compound, system, functional, remark, energetically favored charge state with the Fermi level at the top of the valence band of amorphous InGaZn4O7 [e], equilibrium charge state at EF = EC in a-InGaZn4O7 [e]
interstitial Cl near the a-HfO2/a-InGaZn4O7 interface, "3.2 Å into the amorphous InGaZn4O7 from interface 2, bonded to 3 Hf + 1 In + 1 Zn at charge +3, bonded to 2 Zn at charge -1", TASK, one site in one model; shallow levels aren't counted, 1, -1